{"formula": "titanium silicide (TiSi)", "sg": "#216", "xc": "PBEsol", "D_calc [g cm⁻³]": 2.695, "⟨dNN⟩ [angstrom]": 2.477, "a [angstrom]": 5.720, "smallest separation between any titanium atom and another atom [angstrom]": 2.477, "experiment": "TiSi (FeB type, Pnma): density = 4.34 g/cm³"}
{"formula": "Sc2InAlGaN5", "sg": "#8", "case": "ε_biax = +1.5% in the (001) plane", "xc": "SevenNet-0 (machine-learned potential)", "strain-induced change in total energy [meV atom⁻¹]": 5.109, "average of the two in-plane principal stresses (tension taken as positive) [GPa]": 4.804}
{"formula": "Mn-Co-Ni compound MnCo2Ni3", "sg": "#12", "xc": "MACE-MPA-0 (machine-learned potential)", "polycrystalline shear modulus in the Voigt-Reuss-Hill approximation [GPa]": 100.1, "Hill-averaged Young's modulus [GPa]": 252.9}
{"formula": "ScCl2", "sg": "Fm-3m", "xc": "r2SCAN", "ΔHf [eV/atom]": -1.88}
{"formula": "Hg4TeSeS2", "sg": "#8", "xc": "PBEsol", "ΔHf [eV/atom]": -0.14}
{"formula": "tantalum tungsten nitride (TaW5N6)", "sg": "#6", "case": "ε_biax = +0.8% in the (001) plane", "xc": "optB88-vdW", "density of states within about 0.4 eV of the Fermi energy [states/eV per atom]": 0.466}
{"formula": "magnesium lanthanum scandium oxide (MgLaScO4)", "sg": "#107", "xc": "LDA", "calculated lowest direct bandgap [eV]": 2.841}
{"formula": "sodium niobium sulfide (Na3NbS4)", "sg": "#217", "xc": "r2SCAN", "D_calc [g cm⁻³]": 2.660, "⟨dNN⟩ [angstrom]": 2.524, "a [angstrom]": 7.128, "mean Nb-site bond distance (CN = 4) [angstrom]": 2.286}
{"formula": "titanium vanadium aluminum carbide (Ti3V3Al2C4)", "sg": "#156", "xc": "PBE", "density of states within about 0.4 eV of the Fermi energy [states/eV per atom]": 0.443}
{"formula": "zirconium titanium nitride (ZrTi2N3)", "sg": "#139", "xc": "PBEsol", "ΔHf [eV/atom]": -1.90}
{"formula": "tetragonal CaC2", "xc": "PBE", "a [angstrom]": 3.895, "c-axis length [angstrom]": 6.398, "D_calc [g cm⁻³]": 2.194, "⟨dNN⟩ [angstrom]": 1.697, "experiment": "a = 3.87, c = 6.37 Å (C11, CaC2 type, form stable below 480 C), density = 2.22 g/cm³ (tetragonal, 298 K)"}
{"formula": "Hf3TiO8", "sg": "C222", "xc": "GLLB-SC", "remark": "doubtful", "direction-averaged hole mass mh (harmonic mean) [m_e]": 4.053}
{"formula": "barium strontium titanium oxide (BaSrTi2O6)", "sg": "#123", "xc": "r2SCAN", "calculated band gap [eV]": 2.36, "experiment": "Ba0.5Sr0.5TiO3 (alloy, Pm-3m): optical gap = 3.96 eV (film)"}
{"formula": "indium gallium aluminum antimonide (InGa4AlSb6)", "sg": "#8", "case": "ε_biax = -3% in the (001) plane", "xc": "r2SCAN", "strain-induced change in total energy [meV atom⁻¹]": 17.58, "average of the two in-plane principal stresses (tension taken as positive) [GPa]": -3.193}
{"formula": "gold indium telluride (AuInTe2)", "sg": "#140", "xc": "PET-MAD-S 1.6 (machine-learned potential)", "remark": "doubtful: it relaxed to a cell whose proportions differ from the given one's by over 8%", "cell volume per atom [Å3/atom]": 27.4}
{"formula": "Ga3AlP2As2", "sg": "P-4m2", "xc": "PBEsol", "B0 [GPa]": 77}